First-principles data

## orthorhombic CoB (cobalt monoboride) (space group Pnma, No. 62)
LDA results
remark: doubtful
DOS within ~0.2 eV of EF: 0.178 states/eV per atom

## orthorhombic Ge2N2O (space group Cmc21, No. 36), (010) slab, film 11.7 angstroms in thickness
GGA-PBE results
surface formation energy: 1.4 J m⁻²

## orthorhombic V2O5 (vanadium(V) oxide) (space group Pmmn, No. 59), (010) slab, film 5.8 angstroms in thickness
r²SCAN results
electron affinity (EA): 5.2 eV
expt.: V2O5 (Pmmn): electron affinity 6.46 eV

## monoclinic ordered Sn0.25Si0.25Ge0.5 (space group C2/m, No. 12), (001) slab, H-capped slab of thickness 7.1 Å
LDA results
remark: doubtful: it includes the strain energy of another functional's geometry
surface formation energy with respect to the bulk and H2 molecules: 0.401 J m⁻²

## AlN (aluminum nitride), (10-10) slab, film 10.8 angstroms in thickness
GGA-PBEsol results
ionization energy: 5.7 eV
expt.: AlN (P63mc): ionisation energy 9.5 eV (air-exposed epitaxial film, unchanged after sputter and anneal, synchrotron ARUPS)

## low quartz (silica)
WC results
remark: doubtful: it includes the strain energy of another functional's geometry
E_f: -2.8 eV atom⁻¹
expt.: formation enthalpy -217.5 kcal/mol (α-quartz, rotating-bomb calorimetry)

## AuSb2 (space group Pa-3), As substituting for Sb, 1 in 16
GGA-PBE results
cell parameter a: 6.749 Å
average distance from the dopant site to its 4 nearest neighbors: 2.718 Å
relative change in mean atomic volume: -1.216 %

## chalcopyrite copper gallium diselenide, (110) slab, film 6.0 angstroms in thickness
GGA-PBE results
electron affinity (EA): 4.6 eV
expt.: CuGaSe2 (I-42d): electron affinity 4 eV

## rhombohedral C3NbTa3 (space group R3m, No. 160)
PET-OMat-S (machine-learned potential) results
bulk elastic modulus: 261 GPa

## tetragonal ordered Ge0.5Si0.5O2 (space group I41md, No. 109)
LDA results
cell parameter a: 6.044 Å
cell length c: 5.551 Å

## tetragonal FeLa2MnSi2 (space group P-4m2, No. 115)
GGA-PBEsol results
DOS within ~0.4 eV of EF: 0.924 states/eV per atom
spin polarisation in the vicinity of the Fermi level: -38.20 %
maximum spin magnetic moment on a single atom: 2.423 μB

## orthorhombic ordered ZnS0.5Se0.5 (space group Pmc21, No. 26), (010) slab, film 6.8 angstroms in thickness
Stillinger-Weber (force field) results
surface formation energy: 0.9 J m⁻²